Q: What does ωB97M-V/SMD//B3LYP-D4 give for the oxidation of the Ga–As bond in the GaAs cluster model Ga(OH)<sub>2</sub>(H<sub>2</sub>O)-AsH<sub>2</sub> by H<sub>2</sub>O<sub>2</sub> in aqueous solution (2 additional explicit water molecules, 1 M etchant, stepwise oxidation) (remark: this method missed its lab check; probably too high, as this functional overestimates saddles with a long O-O bond; includes the metal's uptake of water; the metal may hold too few waters)?
A: The electronic energy of the first transition state relative to the separated reactants (As-O forms, O-O breaks and 2 H transfers) is 57.1 kJ/mol.

Q: What does ωB97M-V/SMD//B3LYP-D4 give for the combined attack of HF and H<sub>3</sub>O⁺ on a Sn(OH)<sub>2</sub>F-OSn(OH)<sub>3</sub> cluster representing SnO<sub>2</sub> with Sn–O bond rupture in aqueous medium (3 additional explicit water molecules, 1 M preassociated etchant, incoming ligand binds to the metal first) (remark: this method missed its lab check; the vibrations don't confirm a saddle; includes the metal's uptake of water; the metal may hold too few waters; forms with a further bridge, which can be much lower, were left out)?
A: The electronic energy of the first saddle point (Sn–F bond making with 2 H transfers) relative to the separated-reactant asymptote is -176.4 kJ/mol.

Q: What does ωB97M-V/SMD//B3LYP-D4 give for the aqueous cleavage of the Si-N bond of SiH-NH at a corner of the cage Si4(NH)6, whose other corners bear H (a cluster model of silicon nitride) by acid hydrolysis with H3O⁺ (extra explicit waters: 3, etchant: 1 M, mechanism: associative) (remark: this method missed its lab check; no saddle was found, so a constrained structure stands in for it)?
A: The TS1 electronic energy relative to the free reactants (Si-O bond forms) is -61.1 kJ/mol.

Task: estimate the ωB97M-V/SMD//B3LYP-D4 result for the aqueous cleavage of the Ge-Si bond of GeF3-SiH3 (a cluster model of SiGe) by OH⁻ (3 further explicit waters, etchant at 1 mol/L, associative path) (remark: this method missed its lab check; no saddle was found, so a constrained structure stands in for it).
Answer: TS1 electronic energy relative to infinitely separated reactants (Ge-O bond forming, H transferring) -28.7 kJ/mol

Q: What does ωB97M-V/SMD//B3LYP-D4 give for the Si–Br bond-breaking reaction between the F⁻ anion and SiH<sub>3</sub>-Br with water as solvent (extra explicit waters: 3, etchant: 1 M, mechanism: associative) (remark: this method missed its lab check; no saddle was found, so a constrained structure stands in for it)?
A: The TS1 electronic energy relative to the free reactants (Si-F bond forms) is -18.5 kJ/mol and the electronic energy of the second transition state (Si–Br bond breaking) with respect to the isolated reactants is -71.3 kJ/mol.

Task: estimate the ωB97M-V/SMD//B3LYP-D4 result for the aqueous SiH<sub>2</sub>(GeH<sub>3</sub>)-GeH<sub>3</sub> + NH<sub>3</sub> reaction (Si–Ge cleavage, SiGe cluster model) (adduct-free direct pathway, 1 M etchant, 3 added explicit waters) (remark: this method missed its lab check; no saddle was found, so a constrained structure stands in for it).
Answer: electronic energy of the first transition state relative to the separated reactants (Si-N forms and Si-Ge breaks) 65.3 kJ/mol

Q: What does ωB97M-V/SMD//B3LYP-D4 give for Si–Si bond oxidation in SiH(SiH<sub>3</sub>)F-SiH<sub>3</sub> (Si cluster model) by aqueous HO<sub>2</sub>⁻ (3 additional explicit water molecules, 1 M etchant, stepwise oxidation) (remark: this method missed its lab check; no saddle was found, so a constrained structure stands in for it)?
A: The TS1 electronic energy relative to the free reactants (Si-O bond forms) is -33.8 kJ/mol.

Q: What does ωB97M-V/SMD//B3LYP-D4 give for Si-O bond breaking by OH⁻(aq) in SiO<sub>2</sub> modeled as a SiF<sub>3</sub>-OSi(OH)F<sub>2</sub> cluster (extra explicit waters: 3, etchant: 1 M, mechanism: associative) (remark: this method missed its lab check; no saddle was found, so a constrained structure stands in for it)?
A: The TS1 electronic energy relative to the free reactants (Si-O bond forms) is -119.1 kJ/mol.

Q: What does ωB97M-V/SMD//B3LYP-D4 give for the aqueous hydrolysis of the Si-N bond of SiF<sub>3</sub>-N(SiH<sub>3</sub>)<sub>2</sub> (Si3N4 cluster model) assisted by F⁻ (extra explicit waters: 3, etchant: 1 M, mechanism: associative) (remark: this method missed its lab check; no saddle was found, so a constrained structure stands in for it)?
A: The TS1 electronic energy relative to the free reactants (Si-F bond forms) is -29.8 kJ/mol.

Q: What does ωB97M-V/SMD//B3LYP-D4 give for Si-Si bond cleavage in SiH<sub>2</sub>F-SiH<sub>3</sub> (a cluster model of silicon) by F⁻ in aqueous solution (extra explicit waters: 3, etchant: 1 M, mechanism: associative) (remark: this method missed its lab check; no saddle was found, so a constrained structure stands in for it)?
A: The TS1 electronic energy relative to the free reactants (Si-F bond forms) is -23.6 kJ/mol and the ΔE‡_elec (separated reactants → TS3, Si–O bond formation) is 5.1 kJ/mol.

Task: estimate the ωB97M-V/SMD//B3LYP-D4 result for the wet-etch step in which F⁻(aq) cleaves the B-O bond of BF<sub>2</sub>-OSi(OH)<sub>3</sub> (model cluster for borosilicate glass) (extra explicit waters: 3, etchant: 1 M, mechanism: associative) (remark: this method missed its lab check; no saddle was found, so a constrained structure stands in for it).
Answer: TS1 electronic energy relative to the free reactants (B-O bond forms) -65.5 kJ/mol

Task: estimate the ωB97M-V/SMD//B3LYP-D4 result for the breaking of the Si–H bond in SiH<sub>2</sub>F-H by aqueous OH⁻ (extra explicit waters: 3, etchant: 1 M, mechanism: associative) (remark: this method missed its lab check; no saddle was found, so a constrained structure stands in for it).
Answer: TS1 electronic energy relative to infinitely separated reactants (Si-O bond forming, H transferring) -16.8 kJ/mol

Q: What does ωB97M-V/SMD//B3LYP-D4 give for aqueous-phase Ge–H bond breaking by F⁻ attack on a GeH(GeH<sub>3</sub>)F–H cluster representing germanium (extra explicit waters: 3, etchant: 1 M, mechanism: associative) (remark: this method missed its lab check; no saddle was found, so a constrained structure stands in for it)?
A: The TS1 electronic energy relative to the free reactants (Ge-F bond forms) is -24.9 kJ/mol.

Task: estimate the ωB97M-V/SMD//B3LYP-D4 result for the aqueous cleavage of the Ge-Ge bond of GeH(GeH3)2-GeH3 (a cluster model of germanium) by water (3 further explicit waters, in pure water, direct path with no adduct) (remark: this method missed its lab check; no saddle was found, so a constrained structure stands in for it).
Answer: electronic energy of the first transition state relative to the separated reactants (Ge-O forms, Ge-Ge breaks and H transfer) 142.5 kJ/mol

Task: estimate the ωB97M-V/SMD//B3LYP-D4 result for the aqueous cleavage of the Ge-Ge bond of GeH2(GeH3)-GeH3 (a cluster model of germanium) by F⁻ with NH4⁺ (3 extra explicit H2O, [preassociated etchant] = 1 M, direct route, no adduct) (remark: this method missed its lab check; no saddle was found, so a constrained structure stands in for it).
Answer: electronic energy of the first transition state relative to the separated reactants (Ge-F forms and Ge-Ge breaks) 91.4 kJ/mol and E<sub>el</sub>(TS2, Ge–O forming) − E<sub>el</sub>(separated reactants) 93.5 kJ/mol

Task: estimate the ωB97M-V/SMD//B3LYP-D4 result for the oxidation of the In–N bond in the InN cluster model InCl<sub>2</sub>(H<sub>2</sub>O)-NH<sub>2</sub> by H<sub>2</sub>O<sub>2</sub> in aqueous solution (3 additional explicit water molecules, 1 M etchant, stepwise oxidation) (remark: this method missed its lab check; no saddle was found, so a constrained structure stands in for it; includes the metal's uptake of water; the metal may hold too few waters).
Answer: TS1 electronic energy relative to the free reactants (In-O bond forms) -21.0 kJ/mol